First-principles data

SnSi$_{5}$C$_{3}$Ge$_{3}$ (space group P3m1) | GGA-PBEsol | cell volume per atom 16 Å^3/atom
CoIr$_{3}$ (space group Pmmm) | GGA-PBEsol | total magnetic moment per atom 0.3 Bohr magnetons per atom
Fe$_{3}$Ag$_{3}$Ga$_{2}$ (space group Pmmm) | GGA-PBE | unit-cell edge length a 3.934 Å | b-axis length 4.008 Å | c 7.561 Å | density 8.783 g/cm³ | avg. NN distance r$_{NN}$ 2.661 Å | minimum distance from Ga to its nearest neighbors 2.608 Å
Hf$_{2}$CrN$_{3}$ (space group P-3m1), (0001) in-plane biaxial strain of +4.5% | PBE+rVV10L | cell volume per atom 11 Å^3/atom
SrAl$_{2}$HfO$_{6}$ (space group R32) | r2SCAN meta-GGA | cell volume per atom 10 Å^3/atom
Cr$_{5}$P$_{4}$I$_{4}$ (space group P3m1) | GGA-PBEsol | near-Fermi-level density of states (DOS, window half-width ≈ 0.4 eV) 0.345 states/eV per atom | spin polarisation of the electronic states near the Fermi level 32.59 % | maximum atom-resolved spin moment 2.464 Bohr magnetons
K2Sb2HfS6 (space group P-3) | GGA-PBE (remark: doubtful: it includes the strain energy of another functional's geometry) | formation enthalpy -1.0 eV atom⁻¹
In$_{5}$AlP$_{6}$ (space group P-4m2), -2.4% axial strain in the [001] direction | GGA-PBE | unit-cell edge length a 4.191 Å | c 17.23 Å | density 4.319 g/cm³ | avg. NN distance r$_{NN}$ 2.528 Å | minimum distance from In to its nearest neighbors 2.563 Å | largest In–ligand distance in the first coordination shell 2.571 Å